First-principles data

We ran HSE06 ΔSCF on r2SCAN geometries on Zn on Si's site next to interstitial Na in diamond cubic Si (space group Fd-3m) (charge -1, atom: Na with 1 Zn at 2.46 Å and 9 Si at 2.54 to 2.81 Å, part of the defect) (remark: such values missed their lab check, which had only other elements; one k-point can split like atoms by about 0.3 eV) and found that its Na 1s core-level shift with respect to the sodium interstitial in the +1 charge state is -1.11 eV. When a defect pair of a Ga atom occupying a Zn lattice site and a Na atom occupying a Zn lattice site (Ga_Zn–Na_Zn) in wurtzite ZnO (space group P63mc) (charge 0, atom: Na with 4 O at 2.16 to 2.21 Å, part of the defect) is calculated with PBEsol ΔSCF on r2SCAN geometries (remark: such values missed their lab check, which had only other elements), the Na 1s BE shift referenced to the sodium-on-zinc defect with charge -1 is 0.50 eV.